* BAlSb2 [Cm]: PBEsol average volume per atom 19.2 Å³/atom
* CuAlTiSe₄ [I-4]: SevenNet-l3i5+D3(BJ) (machine-learned potential) Hill shear modulus 16.37 GPa, Hill-averaged Young's modulus 43.68 GPa, C11 53.93 GPa, C12 33.65 GPa, C13 39.98 GPa, C33 64.51 GPa
* La₂Cu₂S₅ [P4₂/m]: r2SCAN density of states within about 0.4 eV of the Fermi energy 0.330 states/eV per atom
* Al₂Co [I4₁/amd]: r2SCAN theoretical band gap Eg 0.00 eV